Simulation summary

- BiIn3Te2 (space group P-3m1): r2SCAN+rVV10 K0 50 GPa